Simulation summary

## MnSb$_2$Yb in #129
r²SCAN results
imaginary part of the interband dielectric function at 3 eV: 12
imaginary part of the interband dielectric function at 5 eV: 8.7

## Ag$_2$Au$_6$Si in #189
r²SCAN results
imaginary part of the interband dielectric function at 3 eV: 7.7
imaginary part of the interband dielectric function at 5 eV: 5.2

## Ba2GaSb2 in C2/m
r²SCAN+rVV10 results
imaginary part of the interband dielectric function at 3 eV: 11
imaginary part of the interband dielectric function at 5 eV: 7.9

## YScIrPd in F-43m
r²SCAN results
imaginary part of the interband dielectric function at 3 eV: 7.9
imaginary part of the interband dielectric function at 5 eV: 12